Calculated properties

B2 LiMg | PBE+D3(BJ) | DOS near E_F (about ±0.2 eV) 0.401 states/eV per atom | average electron speed at the Fermi level 9.282 10⁵ m/s | isotropic shear modulus μ (Hill approximation) 19.64 GPa | VRH Young's modulus 48.27 GPa | C11 41.96 GPa | C12 23.50 GPa
Hf2SSe3 [P-3m1], +1% biaxial strain in the (0001) plane | PBE+D3(BJ) | strain perpendicular to the (0001) plane -0.407 %
SnCuO2, sheet, +1.2% in-plane uniaxial strain perpendicular to the shortest lattice vector | MACE-MPA-0 (machine-learned potential) | E_strained − E_unstrained 0.571 meV/atom | uniaxial stress as force per unit width (positive for tension) 0.406 N/m
PtNi3Pb4 [R3m] | PBE | volume 20 Å3/atom
Hf2TiC3 [P2/m] | PBEsol | volume 12 Å3/atom
ordered W0.5Mo0.5SSe [Pm] | GFN1-xTB (tight binding) (remark: doubtful: it relaxed to a cell whose proportions differ from the given one's by over 8%) | CBM effective mass 0.86 m_0
zinc blende silicon carbide | LDA (VWN) | directionally averaged hole effective mass (harmonic mean) 0.500 m_0; vs experiment: hole mass 0.45 m_e (3C)
fcc gold | PBE | incompressibility 140 GPa; vs experiment: bulk modulus 171.7 GPa (298 K, adiabatic, from single-crystal constants)